Computed values

rhombohedral W4Nb (R-3m, no. 166); PET-OMat-S (machine-learned potential); formation energy -0.05 eV/atom
rhombohedral TiAl2BaO6 (R32, no. 155); DFT-PBE (remark: doubtful: it includes the strain energy of another functional's geometry); formation energy -2.61 eV/atom
hexagonal VMoS4 (P-6m2, no. 187); MACE-MPA-0 (machine-learned potential) (remark: doubtful: it includes the strain energy of another functional's geometry); formation energy -0.82 eV/atom
La3Pt3As4 (I-43d); DFT-r2SCAN; formation energy -1.17 eV/atom